crystal	symmetry	theory	result
(010)-oriented CuZn2Te3 surface	Cmc21, #36	PBE	work function 5.35 eV
K2LiTlCl6	Fm-3m, #225	r2SCAN+rVV10	density 3.22 g/cm³; energy above competing phases 31 meV/atom; cohesive energy 3.09 eV/atom